DFT results

[r2SCAN] monoclinic HfO2, F on the O site complexed with F on the O site, charge -2, on the O site with 3 Hf at 2.04 to 2.14 Å, atom: Hf with 5 O at 2.06 to 2.66 Å and 1 F at 2.25 Å, 1.8 Å from the defect: ground-state Bader charge of Hf = 1.80 e, change in Hf Bader charge relative to the perfect crystal = -0.85 e